* bare Mo(110), ordered monolayer of the sulfonic acid C8H18O3S (R-SO3H → RSO3* + ½ H2, R = octyl), 4.77 molecules per nm², 1 per cell: r2SCAN+rVV10 on rev-vdW-DF2 geometries (remark: this kind of calculation missed its lab check; such changes were mostly too negative) coating-induced work function change -3.19 eV
* clean W(110) single-crystal surface, ordered monolayer of the thiol C11H24OS (R-SH → RS* + ½ H2, R = 11-hydroxyundecyl), 4.04 molecules/nm², 2 per cell: rev-vdW-DF2 (remark: this kind of calculation missed its lab check; such changes were mostly too negative) coating-induced work function change -1.70 eV
* clean Cu(111) single-crystal surface, ordered monolayer of the phosphonic acid C18H39O3P (R-PO(OH)2 → RPO3H* + ½ H2, R = octadecyl), 5.21 molecules/nm², 2 per cell: rev-vdW-DF2 (remark: this kind of calculation missed its lab check; such changes were mostly too negative) coating-induced work function change -1.07 eV
* pristine (0001) face of the α polymorph of Al₂O₃, ordered monolayer of the amine C12H27N (R-NH2 → RNH2*, R = dodecyl), 3.41 molecules/nm², 2 per cell: rev-vdW-DF2 (remark: this kind of calculation missed its lab check; such changes were mostly too negative) coating-induced vacuum level shift without band bending -2.34 eV
* HfO₂(1̄11) (monoclinic, clean surface), ordered monolayer of the thiol C12H10S (R-SH → RS* + H*, R = biphenyl-4-yl, H* on a surface anion), 4.58 molecules/nm², 2 per cell: rev-vdW-DF2 (remark: this kind of calculation missed its lab check; such changes were mostly too negative; protons moved, so the layer isn't quite the equation's product) coating-induced vacuum level shift without band bending -1.16 eV
* WO₃(001) (monoclinic, clean surface), ordered monolayer of the phosphonic acid C12H27O3P (R-PO(OH)2 → RPO3H* + H*, R = dodecyl, H* on a surface anion), 1.84 molecules/nm², 1 per cell: BEEF-vdW on rev-vdW-DF2 geometries (remark: this kind of calculation missed its lab check; such changes were mostly too negative; protons moved, so the layer isn't quite the equation's product) coating-induced vacuum level shift without band bending -1.12 eV
* clean Ru(0001) single-crystal surface, ordered monolayer of the carboxylic acid C13H10O2 (R-COOH → RCOO* + ½ H2, R = biphenyl-4-yl), 4.54 molecules/nm², 2 per cell: r2SCAN+rVV10 on rev-vdW-DF2 geometries (remark: this kind of calculation missed its lab check; such changes were mostly too negative) coating-induced work function change -2.03 eV
* clean Au(111) single-crystal surface, ordered monolayer of the phosphonic acid C12H27O3P (R-PO(OH)2 → RPO3* + H2, R = dodecyl), 3.43 molecules/nm², 1 per cell: optB88-vdW on rev-vdW-DF2 geometries (remark: this kind of calculation missed its lab check; such changes were mostly too negative; noisy by about 0.05 eV; without the herringbone reconstruction) coating-induced work function change -0.02 eV
* bare Cu2O(111), ordered monolayer of the thiol C11H24OS (R-SH → RS* + H*, R = 11-hydroxyundecyl, H* on a surface anion), 3.23 molecules per nm², 1 per cell: r2SCAN+rVV10 on rev-vdW-DF2 geometries (remark: this kind of calculation missed its lab check; such changes were mostly too negative; a non-stoichiometric surface may be more stable; includes a rearrangement of the surface) coating-induced vacuum level shift without band bending -1.68 eV